DFT results

formula  space group  functional  mean distance from the Cl site to its first shell of neighbours [Å]
C$_5$H$_5$Cl$_3$GaN  P2$_1$/c  rVV10  2.197
germanium(IV) chloride  C2/c  HSE06+D3  2.111